Task: estimate the r2SCAN+rVV10 result for the random-alloy phase of V0.125Ge0.875S (Pnma, orthorhombic) (remark: The cell didn't keep the structure that is given, since its layers have bonded to each other (one V-S contact between them has closed from 3.18 to 2.51 Å), so its values are those of a distorted form).
Answer: average magnitude of the local V spin moment (atomic spheres) 2.28 μ_B